DFT results

cubic MoC in Fm-3m by r²SCAN -> elastic stiffness coefficient c$_{44}$ 133.7 GPa, Hill-averaged Poisson ratio 0.288, isotropic aggregate V$_{P}$ 8.178 km s⁻¹, v$_{t}$ (polycrystal) 4.458 km s⁻¹, Θ$_{D}$ (elastic) 678.9 K; vs observed: MoC (hexagonal): Poisson's ratio = 0.204; MoC (phase not stated): Debye temperature = 620 K